DFT results

We ran DFT (PBEsol) on BaEuCoAgAs₂ (Pmm2, orthorhombic) (superlattice, 1/1 stacking) and found that its mean nearest-neighbour (NN) distance of europium for a coordination number of 12 is 3.346 Å.